DFT-r2SCAN gives P substituted for Si at the coincidence interface of tetragonal MoSi$_{2}$(110) and the O-terminated α-quartz SiO$_{2}$(0001) surface (most compressed Si site, solute density 1/1.59 nm⁻², coincidence cell 9:7, twist 19°, ε(SiO$_{2}$) = 4.4%, 4%) (remark: not checked against measurements; an idealized interface, with no sites tried inside the SiO2; the partner has distorted) an E$_{seg}$ relative to a substitutional site in bulk MoSi$_{2}$ (negative if bound) of 1.12 eV.
DFT-r2SCAN gives Co replacing Si at the (211) twin in C11b-structured MoSi$_{2}$ (Si substitutional site, 3.4 Å off the boundary plane, 1 solute/0.85 nm²) (remark: not checked against measurements) an E$_{seg}$ relative to a substitutional site in bulk MoSi$_{2}$ (negative if bound) of -0.15 eV.
DFT-r2SCAN predicts that substitutional Cu on a Si site at the tetragonal MoSi$_{2}$(110)/bcc Ta(110) coincidence interface (replacing one Si atom 1.2 Å from the interface, one solute per 1.06 nm², 3:7 commensurate surface cells, twist angle 24.7°, in-plane strains of 1.4% and -3.1% in Ta) (remark: not checked against measurements; an idealized interface, with no sites tried inside the Ta) has an E$_{seg}$ relative to a substitutional site in bulk MoSi$_{2}$ (negative if bound) of 0.14 eV.
DFT-r2SCAN gives an B atom replacing Si at the coincident-lattice interface between tetragonal MoSi$_{2}$(110) and the N-terminated (000$\bar{1}$) face of wurtzite AlN (0.71 nm² of interface per solute atom, surface cell ratio 4:9, relative rotation 0.1°, residual AlN strain -2.8% / -3.1%) (remark: not checked against measurements; an idealized interface, with no sites tried inside the AlN) a segregation energy at the most stable site, relative to a substitutional site in bulk MoSi$_{2}$ (negative = favorable segregation) of -0.70 eV.
DFT-r2SCAN gives W occupying Si sites at the coincidence-lattice interface of tetragonal MoSi$_{2}$(110) against Ti-terminated TiN(111) (on the most open Si position, 1 solute per 0.71 nm², 4:9 surface-cell ratio, 0.1° in-plane rotation, TiN under 0.9% and 0.6% strain) (remark: not checked against measurements; an idealized interface, with no sites tried inside the TiN) an E$_{seg}$ relative to a substitutional site in bulk MoSi$_{2}$ (negative if bound) of -1.91 eV.